First-principles data

| crystal | symmetry | method | result |
|---|---|---|---|
| Ta₆AlSi | Pm3̄ | DFT (r2SCAN) | rigidity modulus 63.7 GPa; modulus of elasticity 172 GPa; negative ratio of transverse to axial strain 0.35; ρ 14 g/cm³; bulk modulus 195 GPa; Ranganathan–Ostoja-Starzewski anisotropy index 1.1 |
| CoPt₆Al | P4/mmm | DFT (r2SCAN) | atomic volume 14.6 A^3/atom |